- Ca2Cu3Si [P6_3/mmc, hexagonal]: r²SCAN magnitude of the Cu quadrupole coupling constant 14.2 MHz, frequency of the uppermost Cu NQR line 7.95 MHz, Si-site Vzz 1.09 ×10²¹ V/m², electric field gradient asymmetry η at the silicon nucleus 0.00
- Zr3Pd2PtZn3 [P-62m, hexagonal]: r²SCAN mean net atomic charge of Zr from Bader analysis 1.66 e, mean net atomic charge of Pd from Bader analysis -1.62 e, mean net atomic charge of Pt from Bader analysis -1.50 e, mean net atomic charge of Zn from Bader analysis -0.08 e
- ZrPd2Zn3 [P4mm, tetragonal]: r²SCAN magnetization 0.080 T, spin polarization at the Fermi level 2 %
- La2Pt4Zn3Al [P-4m2]: r²SCAN (remark: metallic, and in good metals electrons carry most of the heat) Pugh's ratio B/G 4.53, longitudinal wave speed cL 3.77 km/s, speed of sound (transverse waves) 1.56 km/s, Debye sound velocity vD 1.76 km/s, ΘD 196 K, κph,min 0.53 W/(m K)